bilayer of HfSSe (Se-Hf-S from the bottom) on GaSe sliding from AbbA BcA to AbbA CaB stacking, registry given bottom first, anions in caps, strained to a shared lattice constant a by LDA (remark: not checked against measurements) => lattice constant 3.663 Å, change in the electrostatic potential step (vacuum above minus below) 138.4 mV, switchable 2D polarization (half the magnitude of the change in the vertical dipole per area) 0.613 pC/m, sliding barrier (out of AbbA BcA stacking) 24.17 meV per unit cell, sliding barrier per area (out of AbbA BcA stacking) 2.080 meV/Å², sliding barrier (out of AbbA CaB stacking) 6.10 meV per unit cell
GaInSSe2 monolayer of the α-In2Se3 structure type, stacked Se-Ga-S-In-Se upward from the bottom, relaxed starting from the polar arrangement, bottom metal 4-fold, top metal 6-fold coordinated by r2SCAN+rVV10 => lattice constant 3.876 Å
bilayer of GaSe-type GaInSe2 (Se-Ga-In-Se from the bottom) sliding from AbbA BaaB to AbbA CbbC stacking, stacking sequence read from the bottom up, capital letters denote anions by rev-vdW-DF2 (remark: not checked against measurements) => lattice constant (fixed at the lone layer's) 3.904 Å, change in the electrostatic potential step (vacuum above minus below) -10.1 mV, switchable 2D polarization (half the magnitude of the change in the vertical dipole per area) 0.045 pC/m
bilayer of H-WSeTe (Se-W-Te from the bottom) sliding from AbA BcB to AbA CaC stacking, stacking sequence read from the bottom up, capital letters denote anions by rev-vdW-DF2 (remark: not checked against measurements) => lattice constant (fixed at the lone layer's) 3.414 Å, change in the electrostatic potential step (vacuum above minus below) 108.6 mV, switchable 2D polarization (half the magnitude of the change in the vertical dipole per area) 0.481 pC/m
bilayer of SnSSe (S-Sn-Se from the bottom) on SnSSe (Se-Sn-S from the bottom) sliding from AcB CaB to AcB AbC stacking, stacking sequence read from the bottom up, capital letters denote anions by rev-vdW-DF2 (remark: not checked against measurements) => lattice constant (fixed at the lone layer's) 3.758 Å, change in the electrostatic potential step (vacuum above minus below) 75.1 mV, switchable 2D polarization (half the magnitude of the change in the vertical dipole per area) 0.332 pC/m, 2D elastic constant C11 of one layer 66.6 N/m, 2D elastic constant C12 of one layer 16.1 N/m
a bilayer of GaSe-type Ga2SSe (S-Ga-Ga-Se from the bottom) on GaSe sliding from AbbA BaaB to AbbA CbbC stacking, sites lettered from the bottom, anions in capitals, strained to a common lattice by LDA (remark: not checked against measurements) => lattice constant 3.662 Å, change in the electrostatic potential step (vacuum above minus below) 0.9 mV, switchable 2D polarization (half the magnitude of the change in the vertical dipole per area) 0.004 pC/m, sliding barrier (out of AbbA CbbC stacking) 14.55 meV per unit cell, sliding barrier per area (out of AbbA CbbC stacking) 1.253 meV/Å², sliding barrier (out of AbbA BaaB stacking) 13.88 meV per unit cell
a bilayer of PtSSe (Se-Pt-S from the bottom) on SnS2 sliding from AbC AbC to AbC BcA stacking, sites lettered from the bottom, anions in capitals, strained to a common lattice by LDA (remark: not checked against measurements) => lattice constant 3.607 Å, change in the electrostatic potential step (vacuum above minus below) 99.9 mV, switchable 2D polarization (half the magnitude of the change in the vertical dipole per area) 0.442 pC/m, sliding barrier (out of AbC BcA stacking) 29.21 meV per unit cell, sliding barrier per area (out of AbC BcA stacking) 2.592 meV/Å², sliding barrier (out of AbC AbC stacking) 23.36 meV per unit cell
4-layer stack of MoSi2N4 in AbBcBbA BcCaCcB CaAbAaC BcCaCcB stacking, stacking sequence read from the bottom up, capital letters denote anions by optB86b-vdW (remark: not checked against measurements) => lattice constant (fixed at the lone layer's) 2.903 Å, electrostatic potential step (vacuum above minus below) 138.3 mV, out-of-plane 2D polarization (positive upward) 1.225 pC/m
0°-aligned MgCl2-on-PtS2 heterobilayer shifting laterally from AbC AbC to AbC BcA registry, registry given bottom first, anions in caps, strained to a shared lattice constant a by r2SCAN+rVV10 (remark: not checked against measurements) => lattice constant 3.554 Å, biaxial strain of the PtS2 layer 0.75 %, biaxial strain of the MgCl2 layer -1.63 %, change in the electrostatic potential step (vacuum above minus below) -66.6 mV, switchable 2D polarization (half the magnitude of the change in the vertical dipole per area) 0.295 pC/m, interlayer binding energy (in AbC BcA stacking) 13.75 meV/Å²
a parallel bilayer of GaS sliding from AbbA BccB to AbbA CaaC stacking, at +2% biaxial strain, sites lettered from the bottom, anions in capitals by optB86b-vdW (remark: not checked against measurements) => lattice constant (fixed at the lone layer's with this strain) 3.664 Å, change in the electrostatic potential step (vacuum above minus below) 20.6 mV, switchable 2D polarization (half the magnitude of the change in the vertical dipole per area) 0.091 pC/m, peak interlayer shear stress 314 MPa, 2D elastic constant C11 of one layer 75.1 N/m, 2D elastic constant C12 of one layer 14.8 N/m
3-layer stack of α-In2Se3-type Ga2Se3 (fourfold side up) in AcBbA BaCcB CbAaC stacking, stacking sequence read from the bottom up, capital letters denote anions by rev-vdW-DF2 (remark: not checked against measurements) => lattice constant (fixed at the lone layer's) 3.808 Å
AbbA BccB → AbbA CaaC sliding transition in GaSe-type Ga2SeTe bilayers with Se faces at the interface (Te-Ga-Ga-Se below, Se-Ga-Ga-Te above), stacking sequence read from the bottom up, capital letters denote anions by r2SCAN+rVV10 (remark: not checked against measurements) => lattice constant (fixed at the lone layer's) 3.914 Å, magnitude of the electrostatic potential step across a lone GaSe-type Ga2SeTe layer on this lattice 0.357 V, change in the electrostatic potential step (vacuum above minus below) 19.3 mV, switchable 2D polarization (half the magnitude of the change in the vertical dipole per area) 0.085 pC/m, interlayer binding energy 14.74 meV/Å², sliding barrier 17.80 meV per unit cell
bilayer of SnSSe (S-Sn-Se from the bottom) on GaSe sliding from AbbA BcA to AbbA CaB stacking, registry given bottom first, anions in caps, strained to a shared lattice constant a by LDA (remark: not checked against measurements) => lattice constant 3.702 Å, change in the electrostatic potential step (vacuum above minus below) 125.8 mV, switchable 2D polarization (half the magnitude of the change in the vertical dipole per area) 0.557 pC/m, sliding barrier (out of AbbA BcA stacking) 25.12 meV per unit cell, sliding barrier per area (out of AbbA BcA stacking) 2.117 meV/Å², sliding barrier (out of AbbA CaB stacking) 11.97 meV per unit cell